Calculated properties

formula; system; method; remark; result
amorphous SiO2 of ordinary density, built by bond switching; one H2O molecule, at one cell's bottleneck, in a ring of 8 Si and 8 O atoms, centred 2.4 Å from the nearest atom of the undisturbed glass, closest contact H to O 1.85 Å; PBE0-D3(BJ) on r²SCAN+rVV10 geometries; "not checked against measurements; the glass is a bond-switching model"; "energy barrier for permeation from the gas phase to the highest saddle point on the most favourable path through the glass 0.11 eV; migration energy Em (deepest site to the peak of the lowest-barrier path across the glass) 0.59 eV"
amorphous carbon-doped silicon oxide (SiCOH) with a methyl/Si molar ratio of two thirds (represented by Si27C18O45H54); one Kr atom, one amorphous cell, at the diffusion path's bottleneck, nearest atom 1.78 Å from its center in the gas-free matrix, minimum penetrant–matrix distance Kr–H 2.72 Å; r²SCAN on r²SCAN+rVV10 geometries; "not checked against measurements; the glass is a bond-switching model; one of the path's saddles is unconfirmed, so the barrier may be too low"; "energy barrier for permeation from the gas phase to the highest saddle point on the most favourable path through the glass 0.47 eV; migration energy Em (deepest site to the peak of the lowest-barrier path across the glass) 0.52 eV"
hydrogenated amorphous carbon (a-C:H) with 36% H (modelled as C96H54); one HF molecule, at one cell's bottleneck, in a ring of 26 C atoms, centred 1.44 Å from the nearest atom of the undisturbed glass, closest contact H to C 1.64 Å; r²SCAN on r²SCAN+rVV10 geometries; "not checked against measurements; the glass is a bond-switching model"; "energy barrier for permeation from the gas phase to the highest saddle point on the most favourable path through the glass 0.96 eV; migration energy Em (deepest site to the peak of the lowest-barrier path across the glass) 1.28 eV"
organosilica glass (SiCOH) with Si:CH3 = 3:1 (model composition Si30C10O55H30); one NO molecule, one amorphous cell, at the diffusion path's bottleneck, nearest atom 1.45 Å from its center in the gas-free matrix, minimum penetrant–matrix distance N–H 2.37 Å; r²SCAN on r²SCAN+rVV10 geometries; "not checked against measurements; the glass is a bond-switching model; the search can miss sites where the gas takes an electron or reacts"; energy barrier for permeation from the gas phase to the highest saddle point on the most favourable path through the glass 0.57 eV
BPSG dielectric containing three boron and two phosphorus atoms per 14 silicon atoms (represented by Si28B6P4O75); one He atom, at one cell's bottleneck, in a ring of 5 Si, 3 B, 1 P and 9 O atoms, centred 1.91 Å from the nearest atom of the undisturbed glass, closest contact He to B 2.22 Å; r²SCAN+rVV10; "not checked against measurements; the glass is a bond-switching model"; "energy barrier for permeation from the gas phase to the highest saddle point on the most favourable path through the glass 0.33 eV; migration energy Em (deepest site to the peak of the lowest-barrier path across the glass) 0.38 eV; ΔE_ZPE for the barrier to permeation 0.05 eV"
Si36O75H6 model of amorphous SiO2 with a 1:6 OH-to-Si ratio; one Ar atom, single-cell bottleneck in a ring containing 7 silicon and 7 oxygen atoms, center-to-nearest-atom distance 2.17 Å in the pristine glass, closest approach 2.69 Å between Ar and O; rev-vdW-DF2 on r²SCAN+rVV10 geometries; "not checked against measurements; the glass is a bond-switching model"; "energy barrier for permeation from the gas phase to the highest saddle point on the most favourable path through the glass 0.98 eV; migration energy Em (deepest site to the peak of the lowest-barrier path across the glass) 1.24 eV"